When orthorhombic CrGaF5 in Immm, No. 71 (+4.5% biaxial strain parallel to (010), zero out-of-plane strain) is calculated with GGA-PBEsol (remark: doubtful), the energy relative to the unstrained cell is 41.71 meV/atom.

When GaAs in P63/mmc is calculated with GGA-PBE, the density is 6.051 g/cm³, the mean distance to the nearest neighbour is 2.709 Å, the lattice constant a is 3.775 Å, the lattice constant c is 6.432 Å and the shortest distance from Ga to another atom is 2.709 Å. In experiments on GaAs (F-43m), the density is 5.318 g/cm³ (298 K).

When NbW2Ge3Si3 in I4mm is calculated with PET-OMat-S (machine-learned potential), the bulk modulus is 173 GPa.

When rhombohedral Sr14Fe3As12 in R3, No. 146 is calculated with GGA-PBE, the formation energy is -0.91 eV per atom.

When orthorhombic HfZr2NbSi4 in Pmmm, No. 47 is calculated with GGA-PBE, the density of states within about 0.2 eV of the Fermi level is 0.490 states/eV per atom.

We ran LDA on tetragonal CoNiSnSi in P4mm, No. 99 and found that its volume is 13.3 Å³ per atom.

We ran RPBE on InAlAsBi in Pmm2 (-2% biaxial strain in the (100) plane) and found that its volume is 31.1 Å³ per atom.

We ran HSE on AlB7P8 in P-6m2 (at 6 GPa) and found that its calculated band gap is 0.00 eV.